| Compound | Functional | Remark | Thermodynamic threshold energy at 0 K [eV] |
|---|---|---|---|
| the gas-phase dissociative electron attachment e⁻ + MoCl2(CO) → MoCl2⁻ + CO | r2SCAN-D4//ωB97X-D3(BJ) | not checked against measurements; a ground state's spin is unsure | -1.03 |
| Cl atom elimination from TiCl₃Br upon gas-phase electron capture to leave the TiCl₂Br⁻ anion | CCSD(T)//ωB97X-D3(BJ) | not checked against measurements; a large triples correction | 1.93 |
| electron-impact fragmentation of AsO₂H gas into the cation AsO₂⁺ and the atomic anion H⁻ | CCSD(T)//ωB97X-D3(BJ) | not checked against measurements | 12.48 |
| the gas-phase dissociative ionization e⁻ + FeF3 → FeF2⁺ + F + 2 e⁻ | CCSD(T)//ωB97X-D3(BJ) | not checked against measurements | 14.47 |